According to r²SCAN, ordered Ga0.5Al0.5N [R-3m, rhombohedral] (+3% [0001]/[1-100] shear strain) has a strain energy of 3.900 meV atom⁻¹ and a shear stress τ of 4.713 GPa.

At the SevenNet-0 (machine-learned potential) level, TiNbO4 [I-4m2] (+2% uniaxial strain along [001]) shows a strain energy of 1.273 meV atom⁻¹ and a σ_uniaxial (tensile > 0) of 1.649 GPa.

According to bond-order (force field), ordered CdSe0.25Te0.75 [Pm, monoclinic] ((001) in-plane biaxial strain of -1%) has a strain energy of 1.435 meV atom⁻¹ and an average in-plane normal stress (+ tensile, − compressive) of -0.711 GPa.

At the PET-OMat-S (machine-learned potential) level, Li4SrSb2 [R-3m, rhombohedral] (+4.5% [1-100]/[0001] shear strain) shows a strain energy of 2.723 meV atom⁻¹ and a shear stress τ of 0.807 GPa.

At the SCAN+rVV10 level, aluminum niobate [Cmmm, orthorhombic] (+1.5% [100] uniaxial strain) shows a strain energy of 4.041 meV atom⁻¹ and a σ_uniaxial (tensile > 0) of 8.837 GPa.

According to Tersoff (force field), Ge5Si [P3m1] (+1.6% uniaxial strain along [0001]) has a strain energy of 2.727 meV atom⁻¹ and a σ_uniaxial (tensile > 0) of 2.455 GPa.

At the GGA-PBEsol level, CaMgSeS [Amm2, orthorhombic] (-3.6% [010] uniaxial strain) shows a strain energy of 6.246 meV atom⁻¹ and a σ_uniaxial (tensile > 0) of -2.421 GPa.

According to WC, rock-salt magnesium selenide ((001) in-plane biaxial strain of -3%) has a strain energy of 18.54 meV atom⁻¹ and an average in-plane normal stress (+ tensile, − compressive) of -5.194 GPa.

At the r²SCAN level, AcHgO6I [P312] (+3% biaxial strain in the (0001) plane, other dimensions held) shows a strain energy of 25.14 meV atom⁻¹ and an average in-plane normal stress (+ tensile, − compressive) of 7.987 GPa.

According to GGA-PBEsol, Li2RaGeSe4 [I-42m, tetragonal] ((001) in-plane biaxial strain of +1.6%) has a strain energy of 2.731 meV atom⁻¹ and an average in-plane normal stress (+ tensile, − compressive) of 1.043 GPa.

According to MACE-MPA-0 (machine-learned potential), In4As2NP [Cm, monoclinic] (+3% [001] uniaxial strain) has a strain energy of 4.787 meV atom⁻¹ and a σ_uniaxial (tensile > 0) of 2.097 GPa.

At the GGA-PBEsol level, LaNbO4 [I41/a] (-1.5% uniaxial strain along [001]) shows a strain energy of 1.282 meV atom⁻¹ and a σ_uniaxial (tensile > 0) of -1.989 GPa.

According to LDA, zinc-blende cadmium sulfide [F-43m, cubic] (+0.8% [111] uniaxial strain) has a strain energy of 0.282 meV atom⁻¹ and a σ_uniaxial (tensile > 0) of 0.586 GPa.

According to r²SCAN, ordered Mg0.75Zn0.25O [Pmmm, orthorhombic] ((001) in-plane biaxial strain of -1.2%) has a strain energy of 3.505 meV atom⁻¹ and an average in-plane normal stress (+ tensile, − compressive) of -4.816 GPa.

At the EAM (force field) level, ZrTiPd [P4/nmm, tetragonal] ((001) in-plane biaxial strain of +1.6%) (remark: doubtful: it relaxed to a cell whose proportions differ from the given one's by over 8%) shows a strain energy of 1.160 meV atom⁻¹ and an average in-plane normal stress (+ tensile, − compressive) of 0.660 GPa.

At the GGA-PBEsol level, MgLa2SnO6 [R-3, rhombohedral] (+1.6% [0001] uniaxial strain) shows a strain energy of 1.986 meV atom⁻¹ and a σ_uniaxial (tensile > 0) of 3.087 GPa.

At the r²SCAN level, magnesium orthovanadate [Cmce, orthorhombic] ((001) in-plane biaxial strain of +0.5%) shows a strain energy of 0.386 meV atom⁻¹ and an average in-plane normal stress (+ tensile, − compressive) of 1.123 GPa.

At the GGA-PBEsol level, ordered ScTe0.5Se1.5 [P1, triclinic] ((010) in-plane biaxial strain of -4.5%) shows a strain energy of 24.34 meV atom⁻¹ and an average in-plane normal stress (+ tensile, − compressive) of -3.863 GPa.

At the r2SCAN+D3(BJ) level, In2TeS4 [C2/m, monoclinic] ((001) in-plane biaxial strain of -1.5%) shows a strain energy of 1.807 meV atom⁻¹ and an average in-plane normal stress (+ tensile, − compressive) of -0.754 GPa.

At the GGA-PBEsol level, ordered Rb0.75K0.25I [Cmmm, orthorhombic] ((001) in-plane biaxial strain of -3%) shows a strain energy of 5.684 meV atom⁻¹ and an average in-plane normal stress (+ tensile, − compressive) of -0.680 GPa.

According to GGA-PBEsol, CaGaH5 [P21, monoclinic] (+3% equibiaxial strain in (001), other strain components zero) has a strain energy of 5.316 meV atom⁻¹ and an average in-plane normal stress (+ tensile, − compressive) of 2.634 GPa.

At the r²SCAN level, ordered KNa0.5Li0.5S0.5Se0.5 [Pmm2, orthorhombic] ((100) in-plane biaxial strain of +0.5%) shows a strain energy of 0.216 meV atom⁻¹ and an average in-plane normal stress (+ tensile, − compressive) of 0.266 GPa.

At the GGA-PBEsol level, magnesium cyanamide [R-3m, rhombohedral] (-0.5% [0001] uniaxial strain) shows a strain energy of 0.328 meV atom⁻¹ and a σ_uniaxial (tensile > 0) of -1.710 GPa.

According to GGA-PBEsol, ordered Sc0.75Ga0.25N [Pmmm, orthorhombic] ((010) in-plane biaxial strain of +2.4%) has a strain energy of 14.89 meV atom⁻¹ and an average in-plane normal stress (+ tensile, − compressive) of 8.963 GPa.